First-principles data

## C40 TaGe2(0001) slab, 6.8 Å thick film
vdW-DF-cx results
work function Φ: 4.5 eV

## PdNiGe2(100) slab (Pmn2_1), 7.1 Å thick film
GGA-PBE results
specific surface energy: 1.2 J m-2